{"formula": "Bi3 O7 Sb1", "sg": "#2", "case": "Cr on the Sb site, 1a site, fractional coordinates 0, 0, 0, growth limit where the defect forms most readily", "xc": "r2SCAN with HSE06 band edges", "midgap formation energy [eV]": 0.68}
{"formula": "Cs1 F6 Hg1 K1", "sg": "#156", "xc": "DFT-r2SCAN", "V_zz at the Hg nucleus [×10²¹ V/m²]": 5.16, "η of the EFG at Hg": 0.02, "magnitude of C_Q(Hg) [MHz]": 48.3, "highest Hg NQR frequency [MHz]": 24.2}
{"formula": "Ba4 Cu1 Pt1 Zn2", "sg": "#38", "xc": "r2SCAN+rVV10", "formation energy relative to the convex hull [meV/atom]": 18, "atomization energy per atom [eV per atom]": 3.16, "density of states at the Fermi level [per eV per atom]": 0.77, "bare electronic specific heat coefficient γ [mJ/(mol K²)]": 14.56, "density [g/cm3]": 5.33}
{"formula": "ordered CdGeAs1.5P0.5", "sg": "#5", "xc": "r2SCAN+rVV10", "one-dimensional rms displacement of Cd atoms at 0 K [Å]": 0.046, "one-dimensional rms displacement of Ge atoms at 0 K [Å]": 0.042, "one-dimensional rms displacement of As atoms at 0 K [Å]": 0.042, "one-dimensional rms displacement of P atoms at 0 K [Å]": 0.050}
{"formula": "C1 Ca2 Ge2 Os2", "sg": "#12", "xc": "DFT-r2SCAN", "V_zz at the Os nucleus [×10²¹ V/m²]": -5.68, "η of the EFG at Os": 0.20}
{"formula": "Pt1 Te5", "sg": "#10", "xc": "r2SCAN+rVV10", "V_zz at the Pt nucleus [×10²¹ V/m²]": 2.43, "η of the EFG at Pt": 0.55}
{"formula": "Ba1 O8 Ru1 V2", "sg": "#12", "xc": "DFT-r2SCAN", "formation energy from the elements [eV per atom]": -2.40}
{"formula": "F1 O1 Y1", "sg": "#62", "xc": "DFT-r2SCAN", "α_a (300 K) [×10⁻⁶ K⁻¹]": 10.0, "axial thermal expansivity (1/b)(db/dT) at 300 K [×10⁻⁶ K⁻¹]": 17.0, "axial thermal expansivity α_c at 300 K [×10⁻⁶ K⁻¹]": -0.4}
{"formula": "Bi1 Mg1 O5 V1", "sg": "#14", "case": "antisite vanadium on the Mg sublattice, defect formation energy minimized over growth conditions", "xc": "r2SCAN with HSE06 band edges", "remark": "further charges may be stable", "midgap formation energy [eV]": -0.32}
{"formula": "Ga2TeS2", "sg": "I41md", "case": "electrons", "xc": "HSE06 with spin–orbit coupling", "Seebeck coefficient (1e+18 cm⁻³ doping, 300 K) [uV/K]": -505, "Seebeck coefficient (1e+19 cm⁻³ doping, 300 K) [uV/K]": -310, "Seebeck coefficient (1e+20 cm⁻³ doping, 300 K) [uV/K]": -140, "Seebeck coefficient (1e+21 cm⁻³ doping, 300 K) [uV/K]": -47}
{"formula": "Ir1 Ni1 Y2", "sg": "#38", "xc": "DFT-r2SCAN", "V_zz at the Ir nucleus [×10²¹ V/m²]": 15.0, "η of the EFG at Ir": 0.52}
{"formula": "La5Ga2Bi2", "sg": "Cmce", "xc": "DFT-r2SCAN", "magnetic ordering (Curie) temperature [K]": 80, "mean-field critical temperature [K]": 92, "asymptotic Curie temperature [K]": 92, "magnon bandwidth W [meV]": 57}
{"formula": "Ba1 Ir1 O6 Te1", "sg": "#149", "case": "Mössbauer hyperfine parameters of 193Ir", "xc": "DFT-r2SCAN", "ΔE_Q(Ir) [mm/s]": -4.93, "V_zz at the Ir nucleus [×10²¹ V/m²]": -31.0, "η of the EFG at Ir": 0.44}
{"formula": "RbCuUS3", "sg": "Cmcm", "xc": "DFT-r2SCAN", "η of the EFG at Rb": 0.98, "V_zz at the Cu nucleus [×10²¹ V/m²]": -0.67, "η of the EFG at Cu": 0.51}
{"formula": "Ba2 Bi1 In1 Se5", "sg": "#36", "xc": "r2SCAN+rVV10", "r.m.s. amplitude of vibration of barium parallel to the a axis at 298 K [Å]": 0.096, "b-axis RMS displacement of Ba at 298 K [Å]": 0.118, "Ba c-axis RMS displacement at 298 K [Å]": 0.118, "r.m.s. amplitude of vibration of bismuth parallel to the a axis at 298 K [Å]": 0.104, "b-axis RMS displacement of Bi at 298 K [Å]": 0.109, "Bi c-axis RMS displacement at 298 K [Å]": 0.113}
{"formula": "As1 B2 Ir5 Mg2", "sg": "#127", "xc": "DFT-r2SCAN", "lowest plasmon frequency [eV]": 23.41, "spectral width of the hyperbolic regime [eV]": 0.00}
{"formula": "Ga1 In1 S2 Se1", "sg": "#36", "xc": "r2SCAN+rVV10", "one-dimensional rms displacement of In atoms at 0 K [Å]": 0.041, "one-dimensional rms displacement of Ga atoms at 0 K [Å]": 0.045, "one-dimensional rms displacement of Se atoms at 0 K [Å]": 0.043, "one-dimensional rms displacement of S atoms at 0 K [Å]": 0.052}
{"formula": "PdB2O4", "sg": "I-42d", "xc": "r2SCAN with spin–orbit coupling", "remark": "The undoped crystal's own electrons and holes change the coefficient by 10 μV/K or more up to 10¹⁹ per cm³ at 900 K, and the second set's often at heavier doping and lower temperature too. Those values hang on the gap, and on giving electrons and holes the same relaxation time. r2SCAN usually makes a gap too narrow. HSE06 gives these bands a gap of 2.92 eV; The holes are so heavy that they may hop rather than move in bands, which the calculation assumes", "Seebeck tensor component S_cc at 900 K without doping [uV/K]": -28}
{"formula": "rhombohedral Bi2Te2Se(0001) on top of trigonal TiS2(0001)", "xc": "r2SCAN+rVV10 with HSE06 band edges", "remark": "this method missed its lab check", "valence-band edge of Bi2Te2Se above that of TiS2 [eV]": 0.20, "conduction-band edge of Bi2Te2Se above that of TiS2 [eV]": -0.17}
{"formula": "Bi1 Eu3 O16 V4", "sg": "#21", "xc": "DFT-r2SCAN", "avg. Bader charge (Eu) [e]": 2.21, "avg. Bader charge (Bi) [e]": 2.16, "avg. Bader charge (V) [e]": 2.26, "avg. Bader charge (O) [e]": -1.11}
{"formula": "La4AgAl", "sg": "P21/m", "xc": "DFT-r2SCAN", "elastic shear modulus [GPa]": 11.3, "Young modulus [GPa]": 30.9, "negative ratio of transverse to axial strain": 0.37, "Ranganathan–Ostoja-Starzewski anisotropy index": 3.9}
{"formula": "C1 La2 Sr1", "sg": "#164", "xc": "DFT-r2SCAN", "bare plasma frequency ω_pl [eV]": 2.39, "Fermi velocity v_F (rms) [×10⁵ m/s]": 2.90, "λ × ρ_0 [×10⁻¹⁶ Ω m²]": 25.8, "minimum plasma frequency [eV]": 2.07, "ω_p,max [eV]": 2.53, "best-axis ρλ [×10⁻¹⁶ Ω m²]": 23.4}
{"formula": "chalcopyrite ZnSnP2", "sg": "#122", "case": "Mn on the Sn site, defect formation energy minimized over growth conditions", "xc": "r2SCAN with HSE06 band edges", "E_f(q = +1, E_F = E_VBM) [eV]": 1.46, "E_f(q = 0, E_F = E_VBM) [eV]": 1.49}
{"formula": "VTe", "sg": "P4/nmm", "xc": "r2SCAN+rVV10 shifted to the HSE06 gap", "static refractive index n(0)": 3.63, "electronic contribution to the dielectric constant": 13.3, "refractive index at 589 nm": 5.16, "birefringence in the long-wavelength limit": 1.031, "589 nm birefringence": 3.318, "threshold energy for direct absorption of 1 per micrometer [eV]": 0.96}